Computed values

DFT (PBEsol) run on alpha-cristobalite SiO2 (101) surface carrying 4.9 × 10¹⁴ single silanols/cm², band of the bend of OH bonded to Sn (mixed with the bend of OH bonded to Si; one mode per cell) at the reacting site after the step Sn-O-H* + HfCl4 → Sn-O-HfCl3* + HCl (earlier: SnCl4 binds at O-H and loses Cl as HCl, then H2O replaces the grafted group's Cl with OH, releasing HCl (three times)), computational cell 1.6 nm² in area (remark: not checked against measurements; the product may have lower forms; rough, from few k-points) finished: total in-plane IR intensity per cell (both components added) = 200 km/mol